Within DFT-LDA, hexagonal BCl3 [P6_3/m] is found to have a TDDFT absorption depth at 30.4 nm of 256.1 nm, a TDDFT absorption depth at 58.4 nm of 10.7 nm, a TDDFT reflectance at 30.4 nm of 0.33 %, a TDDFT reflectance at 58.4 nm of 8.8 % and an absorption length ratio L_abs(30.4 nm)/L_abs(58.4 nm) of 23.9.
Within r2SCAN meta-GGA, cubic ThUBe26 [F432] is found to have a TDDFT absorption depth at 30.4 nm of 81.9 nm, a TDDFT absorption depth at 58.4 nm of 19.7 nm, a TDDFT reflectance at 30.4 nm of 0.54 % and a TDDFT reflectance at 58.4 nm of 8.5 %.
cubic Ba2OsH6 [Fm-3m] was studied in DFT-LDA, where its TDDFT absorption depth at 30.4 nm equals 43.1 nm, its TDDFT absorption depth at 58.4 nm equals 8.0 nm, its TDDFT reflectance at 30.4 nm equals 0.63 %, its TDDFT reflectance at 58.4 nm equals 8.8 % and its absorption length ratio L_abs(30.4 nm)/L_abs(58.4 nm) equals 5.4.
Within DFT-LDA, TaRuPt4Si [P4/mmm] is found to have a TDDFT absorption depth at 30.4 nm of 9.2 nm, a TDDFT absorption depth at 58.4 nm of 5.4 nm, a TDDFT reflectance at 30.4 nm of 2.36 % and a TDDFT reflectance at 58.4 nm of 22.9 %.